Simulation summary

| compound | theory | remark | result |
|---|---|---|---|
| Fddd TiSi2(111) on P63/mmc Ru(0001) | r²SCAN+rVV10 | - | work of separation 4.15 J/m²; shortest interatomic distance across the interface 2.24 Å; CPD -0.566 eV |
| Rh/ZnSe(110) Schottky junction | r²SCAN with HSE06 band edges | this method failed a lab check: a barrier's change between two contacts on one III–V crystal; this method failed a lab check: a barrier's change between two nitrides or other such compounds on Si or Ge | n-SBH 0.936 eV; p-SBH 1.35 eV |
| Cm AlGa3N4(010) [wurtzite (11-20)] on I-42d MgGeP2(100) | r²SCAN+rVV10 with HSE06 band edges | - | valence band lineup (AlGa3N4 measured from MgGeP2) -1.39 eV; conduction band lineup (AlGa3N4 measured from MgGeP2) 0.257 eV |
| film of Au(111) on Y6WO12(10-11) | r²SCAN+rVV10 | this method failed a lab check: work of separation | work of separation 0.924 J/m² |